Calculated properties

PBEsol gives CuAgNi6 [P-1] (remark: doubtful: it relaxed to a cell whose proportions differ from the given one's by over 8%) a theoretical band-gap energy of 0.00 eV.

HISS+SOC gives the BiCa4Te2Br(100) surface [I4/mmm] (t_film = 15.7 Å) a theoretical band-gap energy of 1.71 eV.

HSE06 predicts that the Lu2MgGe2(100) surface [P4/mbm] (t_film = 7.1 Å) has a theoretical band-gap energy of 0.00 eV.

HSE06 predicts that the InScSr(100) surface [P4/nmm] (t_film = 9.8 Å) has a theoretical band-gap energy of 0.26 eV.

HSE12s predicts that the (100) facet of thallium hexafluoroantimonate (TlSbF6) [C2/m] (t_film = 7.6 Å) has a theoretical band-gap energy of 5.81 eV.

HSE06 predicts that the (11-20) surface of MgCd2Hg2Te5 [R3m] (4.6 Å film) has a theoretical band-gap energy of 2.51 eV.

HSE06 gives the AlZn4Cu4(110) surface [I4/mmm] (t_film = 11.0 Å) a theoretical band-gap energy of 0.00 eV.

HSE06 gives a slab model of the (001) surface of MoNb2Ti4 (thickness ≈ 12 Å, indexed as {11-20} in the underlying hexagonal cell) a theoretical band-gap energy of 0.00 eV.

r2SCAN predicts that Ag3K3SbAs [R3m] has a theoretical band-gap energy of 1.44 eV.

HSE06 predicts that the Sn2CaTe3(100) surface [Immm] (t_film = 11.2 Å) has a theoretical band-gap energy of 0.71 eV.

HSE06 gives the TiSiSb(100) surface [P4/nmm] (t_film = 10.8 Å) a theoretical band-gap energy of 0.00 eV.

SCAN0 predicts that AlScGa4Y2N8 [Amm2] has a theoretical band-gap energy of 3.64 eV.

WC gives the Ba4TeI4(010) surface [C2/m] (t_film = 4.9 Å) a theoretical band-gap energy of 0.00 eV.

PBEsol predicts that a slab model of the (100) surface of Co5Ta4 (t_film ≈ 12 Å, surface ∥ parent {110}_cubic) has a theoretical band-gap energy of 0.00 eV.

r2SCAN predicts that a slab model of the (100) surface of Zn2Ca2Sr (~9 Å thick, indexed on the ordered crystal's axes, outermost Ca replaced by Li) has a theoretical band-gap energy of 0.00 eV.

SCAN+rVV10 gives GaNi2Co [P4/mmm] a theoretical band-gap energy of 0.00 eV.